Task: estimate the optB88-vdW//rev-vdW-DF2 result for *HCO → *CH + *O on Al₃Ti(110) (Al-terminated) (remark: not checked against measurements).
Answer: energy of reaction with all species adsorbed separately -2.09 eV

Q: What does HSE06 (relaxed in HSE06) give for F on O's site in amorphous InGaZnO4 (at an O site originally bonded to Ga at 1.82 Å, Zn at 2.01 Å, In at 2.11 Å) (remark: a learned potential made the glass; not checked against measurements; one site in one model)?
A: The ΔE_rxn of O vacancy filling (½F₂ reference, charge 0 → +1, EF = EC, negative when favored) is -4.01 eV and the ΔE_rxn of O vacancy filling (½F₂ reference, charge +2 → +1, EF = EC, negative when favored) is -4.53 eV.

Task: estimate the harmonic transition-state theory on RPBE//rev-vdW-DF2 result for the reaction CCCHCHCHO* + O* → CCCHCCHO* + OH* on the Cu(111) surface.
Answer: log10 of the site-normalized forward rate constant in s⁻¹ at unit coverages, 200 °C 2.3, log10 of the site-normalized forward rate constant in s⁻¹ at unit coverages, 300 °C 4.1, log10 of the site-normalized forward rate constant in s⁻¹ at unit coverages, 400 °C 5.4 and log10 of the reverse rate constant in s⁻¹ at 300 °C, per site at unit coverages 5.1

Q: What does r2SCAN+rVV10 give for monoclinic HfO₂(-111) bearing 2.3 terminal and 2.3 bridging OH groups per nm², after uptake of 1.5 HF per nm² (cell area 1.31 nm²)?
A: The average Bader charge, before surface modification, on surface Hf atoms that receive 1 added F is 2.72 e, the average Bader charge on surface Hf atoms with 1 added F, after surface modification is 2.78 e, the average backbond length to O before the modification for surface Hf bound to 1 of the added F (intact backbonds only) is 2.113 Å and the average length of the unbroken Hf–O back bonds after surface modification, for surface Hf atoms with 1 added F attached is 2.170 Å.

Task: estimate the rev-vdW-DF2 result for the formation of SiCH₃* and an adsorbed hydrogen atom from SiHCH₃* on silicon-terminated C49-type TiSi₂(021) (Miller indices for a < c < b).
Answer: Si–H distance in the transition state, breaking bond 2.17 Å, magnitude of the imaginary frequency at the transition state in the rigid-slab approximation 643 cm-1, q_ads(TS), net Bader charge -0.36 e and ZPE correction to Ea,fwd -0.08 eV

Task: estimate the r2SCAN+rVV10 result for the reaction Ru(tmm)(CO)3 → C7H5O3Ru* + H* (by C-H scission; Ru(tmm)(CO)3 = tricarbonyl(trimethylenemethane)ruthenium) at a full inhibitor layer of butylamine (bound by BuNH2 → C4H10N* + ½ H2; 2.5 per nm²) on clean Ru(0001) surface (supercell area of 1.57 nm²) (remark: the inhibitors move aside, over an unknown barrier).
Answer: C–H distance of the forming or breaking bond in the activated complex 1.57 Å, H–Ru distance of the forming or breaking bond in the activated complex 1.64 Å and C–Ru distance of the forming or breaking bond in the activated complex 2.30 Å

Q: What does r2SCAN with semicore states give for a Ga atom (bonded to 5 O at 1.86 to 2.09 Å) in amorphous In-Ga oxide (In:Ga = 1:5) (defect-free, quenched sample 1) (remark: such values missed their lab check; a learned potential made the glass)?
A: The ⁷¹Ga quadrupole coupling constant (C_Q) is 21.0 MHz.

Q: What does HSE06 ΔSCF give for an O atom (bonded to 1 H at 1.00 Å and 2 Al at 1.80 to 1.83 Å; bonded to the added H; 2.0 Å into the amorphous Al2O3 from the interface) at an O vacancy with added 2 H (charge +4; 0.3 Å into the amorphous In3GaZn2O8 from the interface) in a stack of a-Al₂O₃/a-In₃GaZn₂O₈ stack (remark: atoms' shifts narrowly missed their lab check; one small model of the interface; includes a wider rearrangement of the stack; the passivant doesn't stay bonded at the defect; a lower structure may be missing)?
A: The O 1s core-level shift relative to the same atom in the defect-free structure is 3.59 eV.

Task: estimate the r2SCAN+rVV10 result for an unsupported (001) nanosheet comprising 4 cationic layers of orthorhombic Pca21-Hf₀.₅Zr₀.₅O₂ (spontaneous polarization along c, Hf and Zr on alternating atomic planes, 1 × 2 lateral cell, positive face gains and negative face loses 1 O²⁻ per 53 Å²) (remark: not checked against measurements; it may have no barrier to the lower form; only metastable).
Answer: surface stress fxx (x along the 5.04 Å cell edge, tensile > 0) -0.02 N/m, surface stress component perpendicular to the 5.04 Å axis (positive in tension) 0.65 N/m and shear surface stress along the 5.04 Å cell edge (absolute value) 1.36 N/m

Q: What does DFT-HSE06 give for a defect pair of a N vacancy and substitutional Al on the Si site in beta-Si₃N₄ (charge +1, spin 1/2, on the N site with 3 Si at a mean 1.73 Å, about Cs symmetry, nucleus: Al with 3 N at 1.77 Å, part of the defect, 3.46 Å from the atom with the most spin) (remark: this charge is never the stable one)?
A: The ²⁷Al CQ is 30.4 MHz, the quadrupolar asymmetry parameter ηQ is 0.14, the atomic spin population (Voronoi partitioning) is 0.089 electrons, the spin-up minus spin-down s occupation in the atom's PAW sphere is 0.002 electrons, the l = 1 component of the spin population in the atom's PAW sphere is 0.007 electrons and the d-projected spin magnetization within the atom's PAW sphere is 0.004 electrons.

Task: estimate the r2SCAN with semicore states result for an O atom (bonded to 3 In and 1 Ga at 1.84 to 2.37 Å) in a-InGaO (In:Ga = 1:1) (quenched structure 4, no defects) (remark: such values missed their lab check; a learned potential made the glass).
Answer: electric quadrupole coupling constant C_Q of the O-17 nucleus -2.47 MHz

Q: What does rev-vdW-DF2 give for the reaction Rh(CH2CHCH)(CO)2* → Rh(CO)2* + CH2CHCH* on Rh(211) (remark: this method puts whole depositions too far uphill)?
A: The energy of reaction with all species adsorbed separately is -0.03 eV.